First-principles data

compound; symmetry; case; method; strain-induced change in total energy [meV/atom]; uniaxial stress (tension positive) [GPa]
Zn5S3Se2; R3m; -2.25% uniaxial strain along [0001], other dimensions held; MACE-MPA-0+D3(BJ) (machine-learned potential); 4.501; -3.123